Calculated properties

Formula; Case; Method; Remark; Attacked-Si Bader charge [e]; net Bader charge on the departing C [e]; QTAIM charge of the molecule's Br atom [e]; Bader charge of the transferred hydrogen [e]
a-SiC:H (42 at.% H, Si40C44H60); reaction Si-C + HBr → Si-Br + H-C of one molecule with one Si-C bond, at one 1.89 Å bond picked for a low product, with the attacked Si bonded to 4 C, and the leaving C to 1 H and 3 Si at angles of 84°, 113° and 116° to the bond, at the transition state; r2SCAN+rVV10; the glass is a bond-switching model; 2.75; -1.81; -0.55; 0.21